Computed values

1. Sc4Ir7Co (No. 12): MACE-MPA-0 (machine-learned potential) minimum optical phonon frequency ω_min at the Γ point (imaginary modes negative) 37.42 cm⁻¹
2. CdCuO2 (No. 115): DFT (PBE) minimum optical phonon frequency ω_min at the Γ point (imaginary modes negative) 138.2 cm⁻¹
3. BaTi2HfO6 (No. 146): PET-OMat-S (machine-learned potential) minimum optical phonon frequency ω_min at the Γ point (imaginary modes negative) 94.57 cm⁻¹
4. CsLiMoSe4 (No. 216): PET-MAD-S 1.6 (machine-learned potential) minimum optical phonon frequency ω_min at the Γ point (imaginary modes negative) -39.36 cm⁻¹
5. 1T-tantalum disulfide: DFT-LDA minimum optical phonon frequency ω_min at the Γ point (imaginary modes negative) 231.8 cm⁻¹
6. ordered InSe0.5S0.5 (No. 31): DFT (PBE) minimum optical phonon frequency ω_min at the Γ point (imaginary modes negative) 35.11 cm⁻¹
7. Ag7Cu5Sn3Sb (No. 25): SevenNet-l3i5 (machine-learned potential) minimum optical phonon frequency ω_min at the Γ point (imaginary modes negative) 20.01 cm⁻¹
8. ZnBi2PbO6 (No. 146): DFT (PBEsol) minimum optical phonon frequency ω_min at the Γ point (imaginary modes negative) 84.91 cm⁻¹
9. InSbSe2Te (R3m): PBE+D3(BJ) minimum optical phonon frequency ω_min at the Γ point (imaginary modes negative) 44.53 cm⁻¹
10. Sc3InAlN5 (No. 8): PET-OMAD-S (machine-learned potential) minimum optical phonon frequency ω_min at the Γ point (imaginary modes negative) 139.5 cm⁻¹
11. NbP (niobium phosphide) (No. 109): DFT (PBEsol) minimum optical phonon frequency ω_min at the Γ point (imaginary modes negative) 187.1 cm⁻¹
12. Zr7NbC4 (R3m): SevenNet-l3i5 (machine-learned potential) minimum optical phonon frequency ω_min at the Γ point (imaginary modes negative) 137.5 cm⁻¹
13. CaAl2 (No. 227), keeping the BaAl2 lattice: PET-OMat-S (machine-learned potential) minimum optical phonon frequency ω_min at the Γ point (imaginary modes negative) 116.6 cm⁻¹
14. Fe2NF (No. 166): MACE-MPA-0 (machine-learned potential) minimum optical phonon frequency ω_min at the Γ point (imaginary modes negative) -33.77 cm⁻¹
15. NaSbTe2 (No. 166), +3.6% uniaxial deformation along [0001], cell otherwise fixed: CHGNet 0.3.0 (machine-learned potential) minimum optical phonon frequency ω_min at the Γ point (imaginary modes negative) 37.66 cm⁻¹
16. ScYAl2O6 (No. 121): SevenNet-l3i5 (machine-learned potential) minimum optical phonon frequency ω_min at the Γ point (imaginary modes negative) -231.3 cm⁻¹
17. Y3V3Tl2C2 (No. 115): PET-OMat-S (machine-learned potential) minimum optical phonon frequency ω_min at the Γ point (imaginary modes negative) 64.44 cm⁻¹
18. CaH2O2, sheet, -3% biaxial strain in its plane: DFT (PBE) minimum optical phonon frequency ω_min at the Γ point (imaginary modes negative) 241.8 cm⁻¹
19. MgH2TeO5 (C2/c): DFT (PBEsol) (remark: doubtful) minimum optical phonon frequency ω_min at the Γ point (imaginary modes negative) 56.55 cm⁻¹
20. CdSn2SSe2 (No. 156): vdW-DF-cx minimum optical phonon frequency ω_min at the Γ point (imaginary modes negative) 61.71 cm⁻¹
21. NiFePBr, two-dimensional (2D) nanosheet, uniaxially strained in-plane by -1.6%, normal to a shortest lattice vector: PET-OMat-S (machine-learned potential) minimum optical phonon frequency ω_min at the Γ point (imaginary modes negative) 88.27 cm⁻¹
22. Si (C2/m), -0.8% biaxial strain in the (001) plane: PET-OMat-S (machine-learned potential) minimum optical phonon frequency ω_min at the Γ point (imaginary modes negative) 103.6 cm⁻¹
23. Ti4S7Te (R3m): MACE-MPA-0 (machine-learned potential) minimum optical phonon frequency ω_min at the Γ point (imaginary modes negative) 73.88 cm⁻¹
24. Ba2AlTaO6 (barium aluminum tantalate) (No. 123): MACE-MPA-0 (machine-learned potential) minimum optical phonon frequency ω_min at the Γ point (imaginary modes negative) 56.93 cm⁻¹